Simulation summary

r²SCAN predicts that an O atom (bonded to 3 Ga and 1 Zn at 1.86 to 2.08 Å) in a-Ga-Zn-O (cation ratio Ga:Zn = 5:1) (defect-free, melt-quenched sample 2) (remark: such values missed their lab check; a learned potential made the glass) has a ¹⁷O quadrupolar coupling constant C_Q of -1.34 MHz and an EFG tensor asymmetry of 0.69. r²SCAN gives an O atom (bonded to 1 In, 1 Ga and 1 Zn at 1.86 to 2.09 Å) in amorphous InGaZnO4 cooled from the melt at 3 K/ps (defect-free, melt-quenched sample 1) (remark: such values missed their lab check; a learned potential made the glass) a ¹⁷O quadrupolar coupling constant C_Q of 4.95 MHz and an EFG tensor asymmetry of 0.40. LAK on r2SCAN geometries predicts that an O atom (bonded to 2 Ga and 1 Zn at 1.84 to 2.01 Å) in amorphous mixed oxide of indium, gallium and zinc in the atomic proportions 1:4:1 (defect-free, melt-quenched sample 2) (remark: such values missed their lab check; a learned potential made the glass) has a ¹⁷O quadrupolar coupling constant C_Q of 5.08 MHz. LAK on r2SCAN geometries gives an O atom (bonded to 2 Ga and 1 Zn at 1.83 to 2.06 Å) in amorphous In-Ga-Zn oxide (In:Ga:Zn = 1:3:2) (defect-free, quenched sample 3) (remark: such values missed their lab check; a learned potential made the glass) a ¹⁷O quadrupolar coupling constant C_Q of 3.88 MHz. HSE06 on r2SCAN geometries predicts that an O atom (bonded to 3 Ga; 2.99 Å from the defect) at an O vacancy holding one H (charge +1; as H on metal; the missing O was bonded to 3 Ga; nearest metals Ga at 1.7 Å, Ga at 1.9 Å, Ga at 2.5 Å, Ga at 3.1 Å and Ga at 3.5 Å) in am-Ga2O3 (remark: such values missed their lab check; a learned potential made the glass) has a ¹⁷O quadrupolar coupling constant C_Q of 6.74 MHz. LAK on r2SCAN geometries gives an O atom (bonded to 1 In and 2 Ga at 1.86 to 2.25 Å) in amorphous In-Ga oxide (In:Ga = 1:5) (defect-free, quenched sample 1) (remark: such values missed their lab check; a learned potential made the glass) a ¹⁷O quadrupolar coupling constant C_Q of 3.81 MHz. HSE06 on r2SCAN geometries gives an O atom (bonded to 1 In, 1 Ga and 2 Zn; to 1 Ga and 2 Zn without the defect; 2.37 Å from the defect) at an O vacancy holding two H (charge 0; as two H on metals; the missing O was bonded to 3 In and 1 Ga; nearest metals Ga at 1.9 Å, In at 2.3 Å, In at 2.3 Å, In at 2.4 Å and In at 3.5 Å) in amorphous mixed oxide of indium, gallium and zinc in the atomic proportions 5:1:3 (remark: such values missed their lab check; a learned potential made the glass) a ¹⁷O quadrupolar coupling constant C_Q of -3.17 MHz. HSE06 on r2SCAN geometries gives an O atom (of a hydroxyl; neighbours In at 2.14 Å (which has 5 O), In at 2.22 Å (6 O), In at 2.33 Å (5 O); H at 1.001 Å; 1.0 Å from the defect) at interstitial H (charge +1; as a hydroxyl; nearest metals In at 2.5 Å, In at 2.6 Å, In at 2.7 Å, In at 2.9 Å and In at 3.0 Å) in amorphous In-Zn oxide (In:Zn = 5:1) (remark: such values missed their lab check; a learned potential made the glass) a ¹⁷O quadrupolar coupling constant C_Q of -4.18 MHz and an EFG tensor asymmetry of 0.73.